Computed values

LC-ωPBE-D3(BJ)/SMD//B3LYP-D4 with no outer waters gives the aqueous equilibrium [Al(H2O)6]³⁺ + C10H12N2O8⁴⁻ ⇌ [Al(C10H12N2O8)]⁻ + 6 H2O (ligand, in any protonation state: ethylenediaminetetraacetate) (remark: the same calculation in ωB97M-V/SMD missed its lab check; the method's mean absolute error on like measurements is 8.8 log units) a log10 of the complex formation constant at 25 °C of 71.0.
HSE06 ΔSCF on r2SCAN+rVV10 geometries predicts that a C atom (bonded to 3 H and Si; one of 3 alike) of intact adsorbed SiMe3(NMe2) on bare monoclinic HfO2(-111) (coverage 0.76 per nm²) (remark: not checked against measurements) has a ΔEB(C 1s) relative to C bound to one Si and 3 H in gaseous (CH3)3SiN(CH3)2 of 0.30 eV.